Sc2MoAl2Ga (C2/m, monoclinic), sheared by +3.6% between the [010] and [100] axes / GGA-PBEsol / lowest optical phonon at the zone centre (negative if imaginary) 123.0 cm⁻¹
AgCuZn2 (Pmm2) / r²SCAN+rVV10 / volume 13.9 Å³/atom